Simulation summary

crystal & symmetry & theory & mean ε2 over 800–2500 nm (interband only, no Drude term) \\
\hline
YPd14Bi & P4/mmm & r2SCAN & 54 \\